{"compound": "aqueous conversion of [Cu(OH)2(H2O)3] (square pyramidal, doublet) to [Cu(OH)2(H2O)2] (square planar, doublet)", "system": "reaction balanced with liquid water", "method": "PBE0-D3(BJ)/SMD//B3LYP-D4 with no outer waters", "remark": "not checked against measurements", "standard Gibbs energy change at 25 °C [kJ mol⁻¹]": -3.4}
{"compound": "polar orthorhombic (Pca21) HfO2 with La on 6.25% of the cation sites and W on 3.12% of the cation sites", "system": "stress-free, one quasi-random Hf29La2WO64 cell, uniform polarization reversal through the tetragonal structure", "method": "r2SCAN+rVV10", "remark": "not checked against measurements", "switching barrier E_b [meV per formula unit]": 54.2, "energy of the switched state relative to the initial state, with the dopant sites unchanged [meV per formula unit]": -10.5, "spontaneous polarization P_s (half the switched charge along c) [μC cm⁻²]": 51.6}
{"compound": "bare Ru(0001)", "system": "C atom (bonded to 2 H, N and C; one of 2 alike) of intact adsorbed trimethyl(pyrrolidino)silane, coverage 0.99 per nm²", "method": "r2SCAN on r2SCAN+rVV10 geometries", "Bader charge on C in the ground state [e]": 0.29, "q_Bader(C) with the core hole (hole charge included) [e]": -0.76, "number of electrons gained by the adsorbate on core-hole formation from Bader analysis, which overestimates the charge transfer": 0.47}
{"compound": "amorphous HfO2 with 6.7 OH/nm²", "system": "reaction [C4H9N]H* + HfCp(NMe2)3 → [C4H9N]Hf(C5H5)(NMe2)2* + HNMe2 (HfCp(NMe2)3 = (cyclopentadienyl)tris(dimethylamido)hafnium) at a full inhibitor layer of butylamine (bound by BuNH2 + OH* → C4H10N* + H2O; 4.2 per nm²), in-plane cell area 1.19 nm², pressure of the gas 10 Pa", "method": "transition-state theory on rev-vdW-DF2//r2SCAN+rVV10", "remark": "not checked against measurements; a higher saddle may lie on the way; one patch of a glass that a learned potential made; with estimated vibrations", "log10(r_net / s⁻¹) per site at 150 °C, competing reactions neglected": -36.5, "log10(r_net / s⁻¹) per site at 250 °C, competing reactions neglected": -30.9, "log10(r_net / s⁻¹) per site at 350 °C, competing reactions neglected": -27.1}